Task: estimate the r²SCAN result for Co substituting for Ru (next to 4 Al and 4 Ti) in Ti2Ru3IrAl2 (P4/mmm) (1 in 12).
Answer: density of states within about 0.4 eV of the Fermi level 0.266 states/eV per atom

Q: What does r²SCAN give for B at the Si position (B_Si) in gittinsite (CaZrSi₂O₇) (1 in every 6 substituted) (remark: doubtful: two programs disagree under PBEsol)?
A: The substitution energy is 4.35 eV.

Q: What does vdW-DF3-opt1 give for Ga at the Ge position (Ga_Ge) in kesterite-type Cu₂ZnGeTe₄ (1 in every 5 substituted) (remark: doubtful: it includes the strain energy of another functional's geometry)?
A: The substitution energy is -0.74 eV.

Task: estimate the r²SCAN result for the (112̄0) surface plane of rhombohedral SrGeF (R3̄m) (8.1 Å thick film).
Answer: electron affinity 2.81 eV

Q: What does HSE06 give for a neutral Pt monovacancy (V_Pt) (site 4 of 7) in monoclinic Ru₅Pt₇ (Cm) (supercell size: 36 atoms, chemical potential limit: Pt-rich) (remark: doubtful: it includes the strain energy of another functional's geometry)?
A: The formation energy is 2.01 eV.

Task: estimate the HSE06 result for Pb substituting for Sc (site 2 of 2) in Y2Sc2GaN5 (R3m) (1 in 6) (remark: doubtful: it includes the strain energy of another functional's geometry).
Answer: substitution energy 7.48 eV

Task: estimate the LDA result for Zn at the Ga position (Zn_Ga) in tetragonal Mg₅GaSn (P4/mmm) (1 in every 8 substituted) (remark: doubtful).
Answer: density of states within about 0.4 eV of the Fermi level 0.281 states/eV per atom

Q: What does HSE06 give for the (112̄0) surface plane of trigonal Ge₃Si₂C (P3m1) (9.2 Å thick film)?
A: The computed band gap is 0.24 eV.

Task: estimate the PBEsol+DMFT result for the (001) surface of Ti3TaMo8 (Immm) (4.8 Å film).
Answer: largest lasting moment of a d shell in the paramagnet 0.317 μB, largest instantaneous moment of a d shell 1.893 μB and mass enhancement of the quasiparticles 1.226

Q: What does r²SCAN give for the (010) surface plane of monoclinic NbVO₅ (P2₁/m) (3.7 Å thick film)?
A: The ionization energy is 7.31 eV.

Task: estimate the r2SCAN+D3(BJ) result for P at the S position (P_S) (site 6 of 7) in trigonal NbW₃S₇Se (P3m1) (1 in every 21 substituted).
Answer: density of states within about 0.4 eV of the Fermi level 0.285 states/eV per atom

Q: What does v2-sregTM give for monoclinic Co₄PdNi₂ (Cm)?
A: The density of states within about 0.4 eV of the Fermi level is 1.084 states/eV per atom, the spin polarisation near the Fermi level is -70.92 % and the largest spin moment on one atom is 1.867 μB.

Q: What does HSE06 give for the (001) surface of perovskite YGaO3 (Pnma) (10.5 Å film)?
A: The surface energy is 1.44 J/m2.

Q: What does r2SCAN+SOC give for a neutral Cd monovacancy (V_Cd) (site 3 of 3) in rhombohedral Cd₃Zn₄Te₇ (R3m) (relative to the pure elements, supercell of 42 atoms) (remark: doubtful: it includes the strain energy of another functional's geometry)?
A: The formation energy is 2.33 eV.

Q: What does r²SCAN give for the (001) surface plane of tetragonal PaCl₄ (I4₁/amd) (7.5 Å thick film)?
A: The electron affinity is 4.89 eV.

Q: What does HSE06 give for a neutral Mg vacancy (next to 6 Mg, 4 Pt and 2 Zr) in Mg3ZrPt2 (Pmc21) (24-atom cell, from the pure elements) (remark: doubtful: it includes the strain energy of another functional's geometry)?
A: The formation energy is 1.55 eV.

Task: estimate the rVV10 result for trigonal SnZnSSe (P3m1).
Answer: formation energy -0.53 eV/atom

Q: What does PET-OMat-S (machine-learned potential) give for Li at the Zn position (Li_Zn) (site 1 of 3) in tetragonal EuZn₁₁ (I4₁/amd) (1 in every 22 substituted)?
A: The substitution energy is -0.59 eV.

Task: estimate the HSE12s result for the (100) surface of Ir8Pt (I4/mmm) (16.3 Å film).
Answer: work function 4.77 eV

Q: What does r2SCAN+SOC give for In at the Zn position (In_Zn) in tetragonal ZnNi₂Se₄ (I4₁/amd) (1 in every 4 substituted)?
A: The density of states within about 0.4 eV of the Fermi level is 0.631 states/eV per atom.

Q: What does HSE06 give for a neutral Zn monovacancy (V_Zn) in hexagonal La₆RhZn₂ (P6̄2m) (simulation box of 27 atoms)?
A: The density of states within about 0.4 eV of the Fermi level is 1.018 states/eV per atom.

Task: estimate the SevenNet-0 (machine-learned potential) result for the (11-20) surface of Ca2Mg2Cu (R-3m) (10.4 Å film).
Answer: surface energy 0.41 J/m2

Task: estimate the MACE-MPA-0 (machine-learned potential) result for trigonal Sc₃Ir₂Co (P3̄m1).
Answer: lowest optical phonon at the zone centre (negative if imaginary) 67.86 cm⁻¹

Task: estimate the SevenNet-l3i5+D3(BJ) (machine-learned potential) result for SnGe3Se4S4 (P1).
Answer: shear modulus (Hill average) 8.33 GPa, Young's modulus (Hill average) 21.59 GPa, highest zone-centre vibration of the computed cell 388.6 cm⁻¹, energy of mixing from GeSeS and SnSeS in the Pc structure 1.207 meV/atom and Poisson's ratio (Hill average) 0.296